DFT results

DFT-PBE gives the (001) surface of FeB-type TiSi (Pnma) (7.5 Å film) a mean distance to the closest neighbouring atom of 2.464 Å, a film thickness measured between the outermost atomic centers of 6.640 Å and a closest atom–atom distance of 2.375 Å. DFT-PBE gives MgNiO2(10-10) (R-3m, #166) (thickness t = 3.5 Å) an electron affinity χ of 4.31 eV. DFT-PBEsol predicts that the (110) surface of AgCoAl (I4mm) (12.2 Å film) has a surface energy of 1.75 J m⁻². PW91 predicts that a neutral vacant copper site in CuRh2S4 (I41/amd, #141) (simulation box of 28 atoms) (remark: doubtful) has a near-Fermi-level density of states (DOS, window half-width ≈ 0.4 eV) of 0.602 states/eV per atom.